DFT results

Crystal & Case & Theory & Remark & q_C (IAO, ground state) [e] \\
\hline
SiO2 on the polar faces of 4H-SiC & C atom (bonded to 4 Si at 1.87 to 2.01 Å; 2.9 Å from the defect's centre; 1.5 Å into the 4H-SiC from the interface at the Si face (0001) of 4H-SiC) at a C vacancy (charge 0; 3.8 Å into the 4H-SiC from the interface at the Si face (0001) of 4H-SiC) in a stack & hybrid DFT (HSE06) & one small model of the interface & -1.02 \\